DFT results

r2SCAN+rVV10 run on a-HfO2 with a surface OH coverage of 6.7 per nm², H2O adsorbed on a full inhibitor layer of aniline (bound by aniline + OH* → C6H6N* + H2O; 4.2 per nm²), 1.19 nm² cell (remark: one patch of a glass that a learned potential made) finished: harmonic ΔS of adsorption at 250 °C and 1 bar = -148 J/(mol K)
r2SCAN+rVV10 run on NH2/NH-terminated amorphous Si3N4 (4.3 NH2/nm², 4.3 NH/nm²), (cyclopentadienyl)tris(dimethylamido)hafnium adsorbed, 1.16 nm² cell (remark: a lower, reacted state exists; one patch of a glass that a learned potential made; the slab has a lower form) finished: harmonic ΔS of adsorption at 250 °C and 1 bar = -217 J/(mol K)
r2SCAN+rVV10 run on dried non-crystalline SiO2 featuring exposed, strained Si sites and free OH groups at an areal density of 1.4 nm⁻², HfCl4 adsorbed, 1.45 nm² cell (remark: one patch of a glass that a learned potential made; the slab has a lower form) finished: harmonic ΔS of adsorption at 250 °C and 1 bar = -177 J/(mol K)
r2SCAN+rVV10 run on amorphous Si2N2O functionalized with NH2 at 1.7/nm², OH at 3.4/nm² and NH at 3.4/nm², MoCl5 adsorbed, 1.18 nm² cell (remark: includes a surface proton's move; one patch of a glass that a learned potential made; the slab has a lower form) finished: harmonic ΔS of adsorption at 250 °C and 1 bar = -205 J/(mol K)